DFT (PBEsol) gives Ti3Sb (No. 223) a DOS near EF (about ±0.4 eV) of 1.474 states/eV per atom and a maximum zone-centre phonon frequency ω_max of the modelled cell of 302.2 cm-1.